Simulation summary

| Crystal | Symmetry | Case | Theory | Remark | Result |
|---|---|---|---|---|---|
| diffusion of the interstitial O along the coincidence interface of tetragonal MoSi2(110) with Si-terminated 3C-SiC(111) | - | surface cell ratio 4:9, misorientation 0.1°, ε1 = -2% and ε2 = -2.3% in SiC | PBEsol | the same calculation in r2SCAN missed its lab check; an idealized interface | migration barrier (along [-111]) 1.86 eV; migration barrier (in the plane, perpendicular to [-111]) 1.86 eV; migration barrier in the easiest direction minus the bulk's 0.99 eV; migration barrier in the easiest direction minus the bulk's, plus the segregation energy -3.04 eV |
| tantalum mononitride (TaN) | P-6m2, #187 | vacancy-assisted Fe migration, occupying the N lattice site, associated with a missing N atom | PBEsol on r2SCAN geometries | not checked against measurements; a lower path may be missing; activation energies built on it missed their lab check | migration barrier (within the (001) plane) 3.89 eV; upper bound on the migration barrier (in all three dimensions) 6.07 eV; top of the highest hop in which the guest moves (above the lowest guest-vacancy pair) 2.52 eV |
| zirconium (Zr) | P63/mmc, #194 | migration of the Li interstitial | RPBE on r2SCAN geometries | not checked against measurements; activation energies built on it missed their lab check | migration barrier (along [001]) 0.08 eV; migration barrier (in all three dimensions) 0.34 eV |
| tungsten mononitride (WN) | Pm-3m, #221 | migration of the Zr interstitial | PBEsol on r2SCAN geometries | not checked against measurements; a lower path may be missing | migration barrier (in all three dimensions) 6.56 eV; solution energy at the highest saddle (against bulk Zr) 4.95 eV |
| diffusion of the Cu self-interstitial along the coincidence interface of Al-terminated θ-CuAl2(001) with Ta-terminated WC-type TaN(0001) | - | surface cell ratio 3:15, misorientation 15°, ε1 = 0.1% and ε2 = -3.7% in TaN | r2SCAN | this method missed its lab check; an idealized interface; a path might leave an antisite behind; may depend on the cell's width | migration barrier (along [010]) 1.00 eV; migration barrier (along [-100]) 1.00 eV; migration barrier in the easiest direction minus the bulk's 0.26 eV; migration barrier in the easiest direction minus the bulk's, plus the segregation energy -1.19 eV |
| Al3Ni2 | P-3m1, #164 | vacancy-assisted Hf migration, starting from an Hf_Ni–V_Ni pair, whose minimum-energy arrangement puts Hf on the Al sublattice | optB86b-vdW on r2SCAN geometries | not checked against measurements; an upper bound; activation energies built on it missed their lab check | migration barrier (within the (001) plane) 2.18 eV; upper bound on the migration barrier (in all three dimensions) 2.38 eV; top of the highest hop in which the guest moves (above the lowest guest-vacancy pair) 1.64 eV |
| rock-salt tantalum monocarbide | - | diffusion of the N_C-v_C complex, path: the lowest for long-range travel | PBEsol | not checked against measurements | migration barrier 3.77 eV |